formula & space group & functional & formation enthalpy [eV atom⁻¹] \\
\hline
uranium nitride bromide (UNBr) & P4/nmm, No. 129 & HSE06+D3 & -1.88 \\
NiCs3O3 & P21/m, No. 11 & r2SCAN & -1.28 \\
NiCu2O3 & C2, No. 5 & r2SCAN & -0.85 \\
defect chalcopyrite zinc indium selenide & - & r²SCAN+rVV10 & -0.74 \\
PdMgBa & Pnma, No. 62 & PBE & -0.50 \\
PtPd8 & I4/mmm, No. 139 & PBE & -0.01 \\
HgTlSbTe3 & Cc, No. 9 & r²SCAN+rVV10 & -0.20 \\
PdNa2Br6 & I4/m, No. 87 & r²SCAN+rVV10 & -0.89 \\